Computed values

monoclinic MgAgAl4 (C2/m), ε_biax = +1.6% in the (001) plane
functional: HSE06
remark: doubtful
energy difference ΔE with respect to the unstrained lattice: 2.802 meV atom⁻¹

tetragonal K2LiScI2Br4 (I4/m), ε_biax = +1.5% in the (110) plane
functional: r²SCAN
energy difference ΔE with respect to the unstrained lattice: 1.421 meV atom⁻¹
mean in-plane stress σ∥ (positive = tensile): 0.456 GPa

wurtzite magnesium selenide, ε_biax = +1.5% in the (11-20) plane
functional: BEEF-vdW
energy difference ΔE with respect to the unstrained lattice: 2.688 meV atom⁻¹
mean in-plane stress σ∥ (positive = tensile): 1.075 GPa

monoclinic Ba2Y2O5 (C2/m), ε = -4.5% along [100], all other strain components zero
functional: BEEF-vdW
energy difference ΔE with respect to the unstrained lattice: 18.25 meV atom⁻¹
uniaxial normal stress (compression negative): -7.251 GPa

rhombohedral ordered Mg0.25Cd0.75S (R3m), (10-10) biaxial strain, ε∥ = -4.5%, ε⊥ = 0
functional: PBEsol
energy difference ΔE with respect to the unstrained lattice: 44.64 meV atom⁻¹
mean in-plane stress σ∥ (positive = tensile): -7.151 GPa

thortveitite-type scandium pyrogermanate (C2/m), ε_biax = +3% in the (100) plane
functional: r²SCAN
energy difference ΔE with respect to the unstrained lattice: 13.98 meV atom⁻¹
mean in-plane stress σ∥ (positive = tensile): 5.858 GPa

tetragonal CuBiOTe (P4/nmm), uniaxial strain ∥ [100]: +0.75%
functional: r²SCAN
energy difference ΔE with respect to the unstrained lattice: 0.373 meV atom⁻¹
uniaxial normal stress (compression negative): 0.776 GPa

moganite (silica), ε_biax = +1% in the (010) plane
functional: r²SCAN
energy difference ΔE with respect to the unstrained lattice: 0.701 meV atom⁻¹
mean in-plane stress σ∥ (positive = tensile): 0.877 GPa